Computed values

Compound  System  Method  Remark  Arrhenius activation energy of the reaction from the adsorbed state (400 °C) [eV]  Log10 of the rate constant of the reaction from the adsorbed state in s⁻¹ (400 °C)  Log10 of the reaction probability per collision (400 °C)
OH-terminated amorphous HfO2 (6.7 OH nm⁻²)  reaction O-H* + MoO2Cl2 → O-MoO2Cl* + HCl at a full inhibitor layer of aniline (bound by aniline + OH* → C6H6N* + H2O; 4.2 per nm²), less one molecule per cell,, in-plane cell area 1.19 nm², pressure of the gas 10 Pa  transition-state theory on rev-vdW-DF2//r2SCAN+rVV10  not checked against measurements; a higher saddle may lie on the way; one patch of a glass that a learned potential made; with estimated vibrations  1.03  5.5  -6.4